Computed values

* niobium metal in Im-3m, interstitial oxygen atom at the 1/2⟨111⟩ edge dislocation, Burgers vector 1/2⟨111⟩, line along ⟨112⟩, glide plane (110), one defect per 8.0 Å of line: DFT (PBEsol) distance between O and its closest neighboring atom at the core 2.12 Å, Löwdin charge on O at the dislocation core -0.54 e, core-centre distance of the minimum-energy site 2.3 Å, excess Voronoi volume of the lowest-energy site, evaluated in the undecorated dislocation core 3.2 %
* gallium(III) phosphide in F-43m, oxygen on the phosphorus sublattice at the P-core Lomer dislocation, Burgers vector 1/2⟨110⟩, line along ⟨110⟩, glide plane (001), core structure: 5/7 ring, one defect per 15.4 Å of line: DFT (r2SCAN) (remark: the crystal between the cell's cores is strongly sheared) nearest-neighbour distance of O in the bulk, charge state +1 2.02 Å, Lowdin charge of O, bulk defect in charge state +1 -0.67 e